homogeneous gas-phase protolytic reaction between NbClF4 and HCl producing NbCl2F3 and HF / ωB97X-D3(BJ) / length of the reacting Nb–F bond in the first reactant 1.84 Å / MBO(Nb–F) for the reacting bond in the first reactant 0.97 / Nb Hirshfeld charge (first reactant) 1.06 e / reacting H-Cl bond distance in reactant 2 1.28 Å / Mayer bond order of the reacting H-Cl bond in the second reactant 0.99